First-principles data

Calculations on monoclinic Ti8MoC6Sb2 in Pc with DFT (r2SCAN) yield a D_calc of 5.75 g cm⁻³, an energy above the convex hull of competing phases of 18 meV atom⁻¹, an atomization energy per atom of 6.34 eV atom⁻¹ and an electronic DOS g(EF) of 0.38 per eV per atom.
With DFT (r2SCAN), we obtain for monoclinic Co2GeAs3 in Pm a D_calc of 7.56 g cm⁻³, an energy above the convex hull of competing phases of 31 meV atom⁻¹, an atomization energy per atom of 3.84 eV atom⁻¹ and an electronic DOS g(EF) of 0.11 per eV per atom.
With DFT (r2SCAN), we obtain for La8Sc3Al4HfO24 in P4/m a D_calc of 6.58 g cm⁻³, an energy above the convex hull of competing phases of 51 meV atom⁻¹, an atomization energy per atom of 6.96 eV atom⁻¹ and an electronic DOS g(EF) of 0.09 per eV per atom.
With DFT (r2SCAN), we obtain for tetragonal TiV2Tc2 in I4/mmm a D_calc of 8.21 g cm⁻³, an energy above the convex hull of competing phases of -35 meV atom⁻¹, an atomization energy per atom of 5.78 eV atom⁻¹ and an electronic DOS g(EF) of 0.45 per eV per atom.
With r²SCAN+rVV10, we obtain for rhombohedral AcSCl in R-3m a D_calc of 5.58 g cm⁻³, an energy above the convex hull of competing phases of 0 meV atom⁻¹ and an atomization energy per atom of 5.48 eV atom⁻¹.
Calculations on orthorhombic Cu6Au3BeZn5 in Imm2 with DFT (r2SCAN) yield a D_calc of 11.00 g cm⁻³, an energy above the convex hull of competing phases of 28 meV atom⁻¹, an atomization energy per atom of 3.09 eV atom⁻¹ and an electronic DOS g(EF) of 0.24 per eV per atom.
With DFT (r2SCAN), we obtain for Tl8Mo3O20(SeO4) in P1 a D_calc of 8.33 g cm⁻³, an energy above the convex hull of competing phases of 16 meV atom⁻¹ and an atomization energy per atom of 4.09 eV atom⁻¹.
Calculations on cubic La6UN8 in Fm-3m with DFT (r2SCAN) yield a D_calc of 6.91 g cm⁻³ and an atomization energy per atom of 6.03 eV atom⁻¹.
With r²SCAN+rVV10, we obtain for rhombohedral InSn2Sb in R3m a D_calc of 5.65 g cm⁻³, an energy above the convex hull of competing phases of 24 meV atom⁻¹, an atomization energy per atom of 3.17 eV atom⁻¹ and an electronic DOS g(EF) of 0.00 per eV per atom.
Calculations on Tb14As4Se15 in P1 with r²SCAN+rVV10 yield a D_calc of 6.69 g cm⁻³.
Calculations on hexagonal AgPo in P63/mmc with DFT (r2SCAN) yield a D_calc of 9.75 g cm⁻³, an energy above the convex hull of competing phases of 56 meV atom⁻¹, an atomization energy per atom of 2.48 eV atom⁻¹ and an electronic DOS g(EF) of 0.55 per eV per atom.
With r²SCAN+rVV10, we obtain for TlTaF8 in P-1 a D_calc of 6.34 g cm⁻³ and an atomization energy per atom of 4.68 eV atom⁻¹.
With DFT (r2SCAN), we obtain for cubic NaCr2O4 in Fd-3m a D_calc of 4.16 g cm⁻³, an energy above the convex hull of competing phases of 95 meV atom⁻¹, an atomization energy per atom of 4.96 eV atom⁻¹ and an electronic DOS g(EF) of 0.63 per eV per atom.
With DFT (r2SCAN), we obtain for Rb6K2Na3InAl4F24 in R-3m a D_calc of 3.74 g cm⁻³, an energy above the convex hull of competing phases of 36 meV atom⁻¹ and an atomization energy per atom of 4.54 eV atom⁻¹.
Calculations on Pb2RuO6 in P42/mnm with DFT (r2SCAN) yield a D_calc of 8.67 g cm⁻³, an energy above the convex hull of competing phases of 32 meV atom⁻¹, an atomization energy per atom of 4.26 eV atom⁻¹ and an electronic DOS g(EF) of 0.03 per eV per atom.
With DFT (r2SCAN), we obtain for Rb2HfO2(O2) in Cmcm a D_calc of 5.57 g cm⁻³, an energy above the convex hull of competing phases of 75 meV atom⁻¹ and an atomization energy per atom of 5.03 eV atom⁻¹.
With DFT (r2SCAN), we obtain for Na2HgSiO4 in Pc a D_calc of 5.02 g cm⁻³, an energy above the convex hull of competing phases of 42 meV atom⁻¹ and an atomization energy per atom of 4.31 eV atom⁻¹.
Calculations on RbGaTe2 in I4/mcm with r²SCAN+rVV10 yield a D_calc of 5.08 g cm⁻³, an energy above the convex hull of competing phases of -56 meV atom⁻¹ and an atomization energy per atom of 3.06 eV atom⁻¹.
Calculations on Ca3V12O29(BO3) in P1 with hybrid DFT (HSE06) yield a D_calc of 3.20 g cm⁻³.
Calculations on Ca6Sc4Mg19 in F-43m with DFT (r2SCAN) yield a D_calc of 1.84 g cm⁻³, an energy above the convex hull of competing phases of 82 meV atom⁻¹, an atomization energy per atom of 2.12 eV atom⁻¹ and an electronic DOS g(EF) of 0.66 per eV per atom.
With DFT (r2SCAN), we obtain for Rh5IrAs3 in Imm2 a D_calc of 11.15 g cm⁻³, an energy above the convex hull of competing phases of 38 meV atom⁻¹, an atomization energy per atom of 5.22 eV atom⁻¹ and an electronic DOS g(EF) of 0.31 per eV per atom.
Calculations on CoRhGa2 in P4/mmm with DFT (r2SCAN) yield a D_calc of 9.91 g cm⁻³, an energy above the convex hull of competing phases of 3 meV atom⁻¹, an atomization energy per atom of 4.42 eV atom⁻¹ and an electronic DOS g(EF) of 0.24 per eV per atom.
With r²SCAN+U, we obtain for monoclinic CaMn3O6 in P21/c a D_calc of 4.58 g cm⁻³ and an energy above the convex hull of competing phases of 8 meV atom⁻¹.
When V2O5 (Pmmn) is measured, the cohesive energy is 5.56 eV per atom. When V2O5 (orthorhombic, Pmmn) is measured, the density is 3.35 g/cm³ (theoretical density). Calculations on orthorhombic V2O5 in Pmc21 with DFT (r2SCAN) yield a D_calc of 2.88 g cm⁻³, an energy above the convex hull of competing phases of 27 meV atom⁻¹ and an atomization energy per atom of 5.81 eV atom⁻¹.
With DFT (r2SCAN), we obtain for Hf6AgC4S4 in P2/m a D_calc of 9.31 g cm⁻³, an energy above the convex hull of competing phases of 59 meV atom⁻¹, an atomization energy per atom of 6.80 eV atom⁻¹ and an electronic DOS g(EF) of 0.13 per eV per atom.
Calculations on hexagonal Zr2Mo2C3As in P63/mmc with DFT (PBEsol) yield a D_calc of 7.91 g cm⁻³, an energy above the convex hull of competing phases of 62 meV atom⁻¹ and an electronic DOS g(EF) of 0.38 per eV per atom.
With DFT (r2SCAN), we obtain for triclinic CdSn3O7 in P-1 a D_calc of 6.98 g cm⁻³, an energy above the convex hull of competing phases of 62 meV atom⁻¹ and an atomization energy per atom of 4.50 eV atom⁻¹.
Calculations on rhombohedral Sr3MgZnAs2Se2 in R3m with r²SCAN+rVV10 yield a D_calc of 4.61 g cm⁻³, an energy above the convex hull of competing phases of 4 meV atom⁻¹ and an atomization energy per atom of 3.92 eV atom⁻¹.
With DFT (r2SCAN), we obtain for tetragonal CsNi10Ge6 in P4/mmm a D_calc of 6.24 g cm⁻³, an energy above the convex hull of competing phases of 157 meV atom⁻¹, an atomization energy per atom of 4.26 eV atom⁻¹ and an electronic DOS g(EF) of 0.58 per eV per atom.
Calculations on orthorhombic CrW2N3 in Cmcm with DFT (r2SCAN) yield a D_calc of 12.52 g cm⁻³, an energy above the convex hull of competing phases of 136 meV atom⁻¹, an atomization energy per atom of 6.10 eV atom⁻¹ and an electronic DOS g(EF) of 0.28 per eV per atom.
With r²SCAN+rVV10, we obtain for monoclinic Ba2SrTeO6 in C2/m a D_calc of 6.19 g cm⁻³, an energy above the convex hull of competing phases of -45 meV atom⁻¹ and an atomization energy per atom of 5.23 eV atom⁻¹.
With DFT (r2SCAN), we obtain for CsAlGeO4 in Pna21 a D_calc of 4.05 g cm⁻³, an energy above the convex hull of competing phases of -39 meV atom⁻¹ and an atomization energy per atom of 5.27 eV atom⁻¹.